DFT results

orthorhombic Nb<sub>2</sub>Pd (space group Fmmm); HISS; density of states within about 0.4 eV of the Fermi level 0.570 states/eV per atom
monoclinic Cr<sub>2</sub>Hf<sub>2</sub>C<sub>3</sub> (space group C2/m), (001) surface plane, 14.5 Å film; PET-OMat-S (machine-learned potential); surface energy 2.11 J/m2
Ba2TaS2Se2 (space group I4/mmm), (100) surface, 11.9 Å film; r²SCAN; calculated band gap 0.00 eV
tetragonal CuNi<sub>2</sub>AlTe<sub>4</sub> (space group I-4); PBEsol+DMFT; largest lasting moment of a d shell in the paramagnet 0.259 μB; largest instantaneous moment of a d shell 1.027 μB; mass enhancement of the quasiparticles 1.547
HfZrTi2S8 (space group C2/m); r²SCAN; hole mass (harmonic mean over directions) 0.304 m_e
orthorhombic ordered ZrBr<sub>0.5</sub>Cl<sub>2.5</sub> (space group Amm2); rev-vdW-DF2; density of states within about 0.4 eV of the Fermi level 0.547 states/eV per atom
orthorhombic Ba4SeSTe2 (space group Pmm2); PBEsol+D3(BJ) (remark: doubtful); electron effective mass 0.41 m_e
cubic CsKNaUCl<sub>6</sub> (space group F-43m); HSE06; calculated band gap 2.36 eV
Ta2NbCo2Mo4 (space group C2/m); PBEsol; density 11.78 g/cm³; mean distance to the nearest neighbour 2.628 Å; lattice constant a 13.15 Å; lattice constant b 3.153 Å; lattice constant c 6.872 Å; β of the conventional cell 108.9 °
tetragonal Cs<sub>3</sub>Au<sub>2</sub>I (space group P4/mmm), substitutional Zn on the Au site, 25% Zn; TASK (remark: doubtful); net spin moment of the cell 1.002 μB
tetragonal InGa<sub>2</sub>AlP<sub>4</sub> (space group I-4), substitutional Cd on the Al site, 1 in 4; PET-OMAD-S (machine-learned potential); substitution energy 1.56 eV
hexagonal Hf<sub>2</sub>CrB<sub>6</sub> (space group P6/mmm), (10-10) surface plane, 9.2 Å film; PBEsol; spin polarisation near the Fermi level 9.53 %